We ran HSE06-D3(BJ)//r2SCAN+rVV10 on the etch step (*O)3Si(OH) + HF(g) + HF(g) → (*O)2SiF(OH) + *OH + HF(g) (HF breaking the Si-O back bond, with a second HF as the proton's relay) on hydroxylated α-quartz SiO₂(101̄0) with 7.6 vicinal silanols nm⁻² (1.31 nm² surface cell) (remark: r2SCAN+rVV10 missed its lab check on barriers; a better way to the gas may need less) and found that its overall barrier height (greatest energy of any state above any preceding one, desorption steps included) is 2.66 eV. When F on C's site next to Si on C's site in 4H-SiC in P63mc (4H polytype, charge +1, on the C site with 4 Si at 1.89 Å, atom: C with 4 Si at 1.86 to 1.92 Å, 3.2 Å from the defect) is calculated with PBEsol ΔSCF on r2SCAN geometries (remark: such values missed their lab check), the ΔE_B(C 1s) relative to the same site in the perfect lattice is 0.82 eV and the C 1s binding energy minus its site-averaged value in the defect-free lattice is 0.79 eV.